DFT results

C diffusion along the Σ13 (31-40)[0001] symmetric tilt grain boundary in hcp Ru by r²SCAN (remark: this method missed its lab check) -> segregation energy from its most stable site in bulk Ru (negative if bound) -1.22 eV